Ba3Sr5Ca2Zn2 (Imm2) by DFT-PBEsol → longitudinal wave velocity of the polycrystalline aggregate 2.875 km/s, transverse acoustic velocity v_T in polycrystalline form 1.687 km/s, Debye temperature from elastic constants 158.6 K
barium sulfide (F-43m) by DFT-r2SCAN → longitudinal wave velocity of the polycrystalline aggregate 3.238 km/s, transverse acoustic velocity v_T in polycrystalline form 1.061 km/s, Debye temperature from elastic constants 102.2 K